Calculated properties

At the HSE06 ΔSCF on r²SCAN+rVV10 geometries level, a C atom (bonded to 2 H, N and C; one of 4 alike) of intact adsorbed Hf(NEtMe)4 on dried amorphous SiO₂ surface with strained, exposed Si and a free OH density of 1.4 nm⁻² (at a coverage of 0.69/nm²) (remark: not checked against measurements; one small patch, and a learned potential made the glass; the surface is metastable, as it has a lower form; at best metastable, as a reacted form is lower) shows an EB(C 1s) − EB(C 1s of C bonded to 2 H, N and C in gas-phase Hf(NEtMe)4) of 0.18 eV.